DFT results

Crystal; System; Theory; Remark; Work function of the uncoated surface [eV]
bare Cu(100) surface; ordered monolayer of the thiol C11H24S (R-SH → RS* + ½ H2, R = undecyl), molecular coverage 4.51 nm⁻², 2 per periodic cell; rev-vdW-DF2; not checked against measurements; 4.81
bare Mo(110) surface; ordered monolayer of the thiol C2H6S (R-SH → RS* + ½ H2, R = ethyl), molecular coverage 4.09 nm⁻², 2 per periodic cell; optB88-vdW on rev-vdW-DF2 geometries; "not checked against measurements; noisy by about 0.05 eV"; 4.85